First-principles data

Q: What does r2SCAN give for an Al2 Bi3 Ga1(010) slab (Imm2) (13.5 Å thick layer)?
A: The average distance from each atom to its closest neighbor is 2.747 Å, the height difference between the highest and lowest nuclei in the film is 11.85 Å and the shortest interatomic distance is 2.728 Å.

Q: What does PBEsol give for a (110)-oriented film of Ir1 V1 (thickness ≈ 8 Å, Rh substituted for the outermost Ir)?
A: The average distance from each atom to its closest neighbor is 2.547 Å, the z_max − z_min of the atomic positions is 5.704 Å and the nearest-neighbour distance from a substitution site to the rest of the slab is 2.634 Å.